Q: What does rSCAN give for Al3 As2 Ga1 Sb2 [#35] (remark: doubtful: it includes the strain energy of another functional's geometry)?
A: The energy of mixing from Al3GaSb4 and Al3GaAs4 in the P-43m structure is 36.76 meV/atom.